Computed values

When Cl-for-Si substitution at the fluorite NiSi2 Σ3 (111)[1-10] STGB (one impurity atom per 0.88 nm²) is calculated with GGA-PBEsol (remark: not checked against measurements), the energy change on moving the solute from a substitutional site in bulk NiSi2 to the most stable segregation site is -1.80 eV.